Computed values

| compound | space group | case | functional | remark | result |
|---|---|---|---|---|---|
| c-Si | - | substitutional aluminum paired with substitutional zinc (Al_Si–Zn_Si), charge 0, spin 1/2, about Cs symmetry, nucleus: Si with 4 Si at 2.36 to 2.37 Å, 3.82 Å from the atom with the most spin, mean of 2 alike | r²SCAN on HSE06 geometries | the cell is far too small for this state | spin density integrated over the atom's Voronoi cell 0.016 electrons |
| 3C-SiC | F-43m | nitrogen at an interstitial site (Nᵢ), 3C polytype, charge +2, spin 1/2, about C2v symmetry, nucleus: Si with 4 C at 1.86 to 1.89 Å, 5.3 Å from the atom with the most spin, mean of 4 alike | DFT-HSE06 | - | spin density integrated over the atom's Voronoi cell 0.005 electrons; site-projected net spin of s character (PAW sphere) 0.001 electrons; site-projected net spin of p character (PAW sphere) 0.002 electrons; d contribution to the site's PAW-sphere spin magnetisation 0.001 electrons |
| alpha-quartz SiO₂ | - | carbon-for-oxygen substitution (C_O), charge -1, spin 1/2, about C1 symmetry, nucleus: C with 2 Si at 1.74 Å, part of the defect and with the most spin | r²SCAN on HSE06 geometries | - | spin density integrated over the atom's Voronoi cell 0.801 electrons |
| monoclinic HfO2 | P21/c | vacancy of O next to interstitial H, charge -2, spin 1/2, on the O site with 4 Hf at a mean 2.20 Å, about C1 symmetry, nucleus: Hf with 1 H at 1.96 Å and 6 O at 2.10 to 2.31 Å, 3.22 Å from the atom with the most spin | DFT-HSE06 | - | spin density integrated over the atom's Voronoi cell 0.151 electrons; site-projected net spin of s character (PAW sphere) 0.001 electrons; site-projected net spin of p character (PAW sphere) 0.003 electrons; d contribution to the site's PAW-sphere spin magnetisation 0.103 electrons |